At the r2SCAN level, an O atom (bonded to 2 In and 1 Zn; 2.86 Å from the defect) at an O vacancy (charge 0; the missing O was bonded to 1 In, 1 Ga and 2 Zn; nearest metals Ga at 1.6 Å, Zn at 1.7 Å, In at 2.4 Å, Zn at 2.6 Å and Zn at 3.3 Å) in amorphous InGaZnO_x (In/Ga/Zn molar ratio 1/1/4) (remark: such values missed their lab check; a learned potential made the glass) shows a quadrupole coupling C_Q of ¹⁷O of 5.24 MHz and a field-gradient asymmetry η of 0.48.

At the r²SCAN+rVV10 level, the etch step (*O)(*Si)(*SiH)SiH + H2O2(g) → (*Si)(*SiH)SiH(OH) + *OOH (H2O2 breaking the Si-O back bond; O inserted in one of its back bonds) on (2×1) Si(100) with one hydrogen atom chemisorbed on each atom of the surface dimers (1.18 nm² cell) shows a zero-point correction to the reaction energy (from the separated reactants to the product) of 0.03 eV.